DFT results

| crystal | symmetry | theory | bulk modulus [GPa] |
|---|---|---|---|
| TiW2 | I4/mmm, No. 139 | DFT-r2SCAN | 222 |